Computed values

r²SCAN gives an O atom (neighbours Zn at 1.98 Å (which has 4 O), Zn at 2.04 Å (4 O), In at 2.16 Å (4 O), In at 2.17 Å (5 O); 3.47 Å from the defect) at an O vacancy holding one H (charge -1; as H on metal; the missing O was bonded to 1 In, 1 Ga and 1 Zn; nearest metals Ga at 1.7 Å, Zn at 1.9 Å, Zn at 2.9 Å, In at 3.2 Å and In at 3.6 Å) in amorphous InGaZnO4 of low density (5.24 g/cm³) (remark: not checked against measurements; a learned potential made the glass; it may ionize in a larger cell; metals trap two of the electrons, and in HSE06 such forms are almost never as stable as charge +1; without the cell's charged background, about 0.2 eV higher per unit of positive charge; with the core hole its sign may differ) an initial-state contribution to the O 1s binding energy shift from the average over O atoms in the defect-free film of -0.64 eV and a ΔE$_{B}$(O 1s, initial state) with respect to the same site in the defect-free cell of -0.51 eV.